formula & system & theory & remark & intrinsic-atomic-orbital (IAO) charge of Si (ground state) [e] \\
\hline
SiO$_2$ layer on the (001) surface of silicon & Si atom (bonded to 3 Si at 2.35 to 2.40 Å; 0.0 Å from the defect's centre; 0.4 Å into the Si from the interface) at a Si dangling bond (backed by three Si, a model of the Pb1 centre) (charge -1; 0.4 Å into the Si from the interface) in a stack & hybrid DFT (HSE06) & one small model of the interface & -0.40 \\